First-principles data

## amorphous SiO₂ surface bearing 4.1 OH groups per nm², benzaldehyde adsorbed, lateral cell area 1.45 nm², under 10 Pa of gas
transition-state theory on optB88-vdW//r2SCAN+rVV10 results
remark: not checked against measurements; one patch of a glass that a learned potential made; the slab has a lower form
common logarithm of the fraction of sites occupied by the intact molecule at equilibrium at 250 °C, disregarding reactions: -0.6